Simulation summary

compound	system	theory	remark	result
metal-to-metal interface of bcc Mo(001) with an interfacial O dose of 3.4 × 10¹⁴ at/cm²	written bottom/top, parallel close-packed rows	r2SCAN	this method missed its lab check; an idealized interface; it has moments that may be an artifact	W_sep (weakest cleavage plane) 5.22 J/m²
Σ85 (11 7 0)[001] symmetric tilt grain boundary in bcc W	-	PBEsol	not checked against measurements	W_sep (work of separation) 5.28 J/m²
Σ3 [1-10] tilt ATGB in fcc Cu with (33-1) and (1 1 13) terminating planes	-	PBEsol	not checked against measurements	W_sep (work of separation) 3.26 J/m²
the Σ3 (110) twist grain boundary in fcc Al	-	RPBE	not checked against measurements; the cut leaves faces that lie above the crystal's plain ones	W_sep (work of separation) 1.45 J/m²
(21-31)-twin boundary in A3-structured Ru	-	PBEsol	not checked against measurements	W_sep (work of separation) 5.44 J/m²
Σ43 (335)[1-10] symmetric tilt grain boundary in fcc Ir	-	RPBE	not checked against measurements; may depend on the cell's size	W_sep (work of separation) 3.54 J/m²
the Σ27 (552)[1-10] symmetric tilt grain boundary in CsCl-type NiAl	-	PBEsol	not checked against measurements; the cut leaves faces that lie above the crystal's plain ones	W_sep (work of separation) 3.09 J/m²
Σ77 (8-23)[11-2] symmetric tilt grain boundary in CsCl-type RhAl	-	RPBE	not checked against measurements	W_sep (work of separation) 2.64 J/m²
asymmetric Σ5 (740)/(810) [001] tilt boundary in fcc rhodium	-	RPBE	not checked against measurements	W_sep (work of separation) 3.09 J/m²